We ran r2SCAN meta-GGA on a free-standing (100) nanofilm (thickness 1.16 nm) of cubic Ir (iridium) (#225) (6 atomic layers, with 6.7 F atoms/nm² adsorbed in an ordered layer on the top face, 300 K, current along [001]) (remark: not checked against measurements) and found that its ballistic conductance per width is 19.0 G₀/nm, its ballistic conductance per cross-sectional area is 1.27 ×10¹⁵ S/m², its ratio to the bulk's ballistic conductance per area is 0.630, its ratio to the bulk's conductivity (at the same constant relaxation time) is 0.409 and its ratio to the clean film's ballistic conductance (along the same crystal direction) is 0.736.
When an In atom (bonded to 6 O; 3.80 Å from the defect) at an O vacancy holding two H (charge 0; as two H on metals; the missing O was bonded to 3 In; nearest metals In at 1.9 Å, In at 2.1 Å, In at 2.1 Å, In at 3.7 Å and In at 3.7 Å) in amorphous In-Ga-O with In:Ga = 3:1 is calculated with HSE06 on r2SCAN geometries (remark: such values missed their lab check, which had only other elements; a learned potential made the glass), the quadrupole coupling C_Q of ¹¹⁵In is 210 MHz.
When a C atom (bonded to 2 F and C, and to Co of the surface; one of 2 alike) of intact adsorbed hexafluorobutadiene on clean Co(0001) (coverage 1.19 per nm²) is calculated with r2SCAN+rVV10, the shortest bond length C-F is 1.36 Å, the longest bond length C-F is 1.37 Å, the bond length C-C is 1.47 Å, the bond length C-Co (to the surface) is 1.90 Å and the height above the adsorbate-free surface's top heavy atom is 2.0 Å.
When the ligand transfer F* + HCl → Cl* + HF, which hands Cl to a top Zr atom (originally bonded to 6 F) on β-ZrF4 (-111) surface (1.80 nm² cell) is calculated with r2SCAN+rVV10 (remark: this method missed its lab check on barriers), the activation barrier (from the adsorbed state) is 0.53 eV, the transition-state energy (relative to the separated reactants) is 0.12 eV, the reverse barrier (from the adsorbed products) is 0.10 eV and the overall barrier (largest rise from any state to a later one, desorption included) is 0.68 eV.
When a Ga atom (neighbours O at 1.85, 1.89 and 1.91 Å; nearest metal Ga at 3.04 Å; 1.89 Å from the defect) with the most spin in its sphere at an O vacancy (charge +1; the missing O was bonded to 2 Ga and 1 Zn; nearest metals Ga at 1.9 Å, Ga at 2.0 Å, Zn at 2.5 Å, Ga at 3.0 Å and Ga at 3.2 Å) in amorphous Ga-Zn-O with Ga:Zn = 5:1 is calculated with HSE06 on r2SCAN geometries (remark: not checked against measurements; a learned potential made the glass; this method's Ga and In couplings were 30 to 70% too small in two measured radicals; the isotropic part lacks core polarization; this form is never the stable one in HSE06), the isotropic ⁶⁹Ga hyperfine coupling is 2018 MHz, the principal ⁶⁹Ga hyperfine value (smallest in size) is 1955 MHz, the principal ⁶⁹Ga hyperfine value (middle in size) is 1961 MHz and the principal ⁶⁹Ga hyperfine value (largest in size) is 2137 MHz.
When hexagonal HfCuGa (#194) (r2SCAN structure) is calculated with r2SCAN meta-GGA (remark: the lattice has imaginary phonons at 295 K in one or more functionals), the mean Fermi velocity is 5.25 ×10⁵ m/s.
We ran rev-vdW-DF2 on Cp/Ru(10-15) (1.35 nm² cell) (remark: not checked against measurements; lies above a mixture of thinner and denser layers in rev-vdW-DF2) and found that its mean formation energy per adsorbate (3.7 per nm², against CH4(g) and H2(g)) is 4.15 eV.
When the gas-phase dissociative ionization e⁻ + WMe6 → WMe5 + CH3⁺ + 2 e⁻ is calculated with B2GP-PLYP-D3(BJ)//ωB97X-D3(BJ) (remark: not checked against measurements), the thermochemical threshold energy at 0 K is 11.33 eV.